r²SCAN run on ZrCrMo5P4 (#38) (remark: doubtful) finished: enthalpy of mixing ΔH_mix from the P-6m2 end members ZrCr6P4 and ZrMo6P4 = -35.65 meV per atom